Si₂Cl₆* on NiSi₂(111) (Si-terminated) with 15.6 Ni per nm² pre-adsorbed, A = 1.15 nm² | rev-vdW-DF2 | nearest surface Ni distance from adsorbate Cl 2.36 Å | longest chlorine-silicon bond length in the adsorbate 2.09 Å | intra-adsorbate Si–Si bond length 2.36 Å